Simulation summary

crystal & space group & theory & result \\
\hline
Ba$_{2}$AlSbTe$_{5}$ & Pnma, orthorhombic & r2SCAN+rVV10 & electron density of states mass 1.3 m_e; effective density of conduction states at 300 K 3.6e+19 per cm³; distance to the next conduction band 0.00 eV; hole mass 1.9 m_e; hole density of states mass 5.5 m_e; effective density of valence states at 300 K 3.2e+20 per cm³ \\
TlCeP$_{2}$S$_{7}$ & P2$_{1}$/c, monoclinic & r2SCAN+rVV10 & field gradient Vzz (Tl) -2.91 ×10²¹ V/m²; field gradient's asymmetry (Tl) 0.78 \\
Ba$_{2}$SbTe$_{5}$ & I4mm, tetragonal & r2SCAN+rVV10 & quadrupole coupling size (Sb) 201 MHz; highest NQR line (Sb) 60.3 MHz \\
C6H16Cl2N2O3 & P21 & r2SCAN+rVV10 shifted to the HSE06 gap & refractive index at 589 nm (along b) 1.63; refractive index at 589 nm (nearly perpendicular to the ab plane) 1.63; refractive index at 589 nm (at 7° from a) 1.67 \\
La$_{2}$MnNi$_{3}$Sb$_{4}$ & P$\bar{4}$m2, tetragonal & DFT-r2SCAN & states at the Fermi level per eV per atom of its element (La 5d) 0.28; states at the Fermi level per eV per atom of its element (La 4f) 0.077; states at the Fermi level per eV per atom of its element (Mn 3d) 0.42; states at the Fermi level per eV per atom of its element (Ni 3d) 0.41; states at the Fermi level per eV per atom of its element (Sb 5s) 0.035; states at the Fermi level per eV per atom of its element (Sb 5p) 0.19 \\
BiReO4 & Cmcm & DFT-r2SCAN & electrons per atom (filled shells, O 2p) 4.8; band centre from the Fermi level (filled shells, O 2p) -5.65 eV \\
FeRhF$_{6}$ & P$\bar{3}$1c, trigonal & r2SCAN+U & other spins edge below the valence band top 0.08 eV; other spins edge above the conduction band bottom 0.75 eV \\
Ba$_{2}$EuPuO$_{6}$ & P2$_{1}$/c, monoclinic & DFT-r2SCAN & electron mass (at 3° from a) 15 m_e; electron mass (along b) 18 m_e \\
Mg$_{5}$ZnN$_{4}$ & Pmmn, orthorhombic & DFT-r2SCAN & elastic constant (C44) 81.0 GPa; elastic constant (C55) 60.2 GPa; elastic constant (C66) 32.8 GPa \\
LaCo$_{4}$Ga$_{8}$ & I4/mmm, tetragonal & DFT-r2SCAN & electrons per atom (filled shells, Ga 4s) 1.0; band centre from the Fermi level (filled shells, Ga 4s) -6.98 eV; electrons per atom (filled shells, Ga 4p) 2.2; band centre from the Fermi level (filled shells, Ga 4p) -4.25 eV \\
La$_{2}$FeCoSi$_{2}$ & P$\bar{4}$m2, tetragonal & DFT-r2SCAN & unscreened plasma energy of free electrons 2.35 eV; least unscreened plasma energy over polarisations 2.26 eV; lowest plasmon 14.66 eV; sunlight absorbed by an opaque piece 49 %; daylight through a 10 nm film 35 %; width of hyperbolic range 0.00 eV \\
ScMg3Pd2 & Fd-3m & DFT-r2SCAN & reflectance (450 nm) 58 %; reflectance (550 nm) 62 %; reflectance (633 nm) 61 %; reflectance (650 nm) 61 % \\
LaAuIn$_{6}$ & P4/mmm, tetragonal & DFT-r2SCAN & volume 26.2 Å³/atom \\
Ca2PO3N & Pnma & DFT-r2SCAN & bulk over shear modulus 2.06; longitudinal sound speed 7.05 km/s; transverse sound speed 3.83 km/s; mean sound speed 4.27 km/s; Debye temperature 550 K; minimum lattice thermal conductivity 1.5 W/(m K) \\
Ag2HgGeO4 & Fmm2 & DFT-r2SCAN & colour CIELAB (L*) 45; colour CIELAB (a*) 1; colour CIELAB (b*) -1; colour CIELAB (C*) 1 \\
BaMgRhIn2 & P4/mmm & DFT-r2SCAN & states at the Fermi level 0.48 per eV per atom \\
CaYGaGe & Amm2, orthorhombic & DFT-r2SCAN & unscreened plasma energy of free electrons 2.81 eV; least unscreened plasma energy over polarisations 2.22 eV; lowest plasmon 13.80 eV; sunlight absorbed by an opaque piece 55 %; daylight through a 10 nm film 33 %; width of hyperbolic range 0.00 eV \\
Zr3Ag & Pm-3n & DFT-r2SCAN & states at the Fermi level per eV per atom of its element (Zr 4d) 1.45; states at the Fermi level per eV per atom of its element (Ag 4d) 0.11 \\
K3Ta2AsS11 & Cc & r2SCAN + spin-orbit coupling & valence spin splitting 0.00 meV; conduction spin splitting 19 meV \\
Li2HfPd2 & I4/mmm & DFT-r2SCAN & permittivity at 633 nm (ε1) -4.6; permittivity at 633 nm (ε2) 11 \\
Co2NiGa4 & I4/mmm & DFT-r2SCAN & shear modulus 70.9 GPa; Young's modulus 184 GPa; Poisson ratio 0.30; density 8.27 g/cm³; hydrostatic bulk modulus 154 GPa; universal anisotropy index 0.99 \\
Pd$_{2}$PtSn$_{4}$ & C2/m, monoclinic & DFT-r2SCAN & nearest neighbours (Pd–Sn) 2.69 Å; nearest neighbours (Pt–Sn) 2.71 Å \\
Hf$_{2}$NiZnN & P4/nmm, tetragonal & DFT-r2SCAN & electrons per atom (filled shells, N 2p) 4.1; band centre from the Fermi level (filled shells, N 2p) -5.53 eV \\
Tl$_{2}$MnSb$_{2}$Se$_{6}$ & C2/m, monoclinic & r2SCAN+rVV10 & site moments (Mn) 3.87 μB \\